1. rhombohedral F3KSr (R3c): r2SCAN, of the electrons alone, at long wavelengths refractive index (RI) 1.396, optical anisotropy Δn 0.006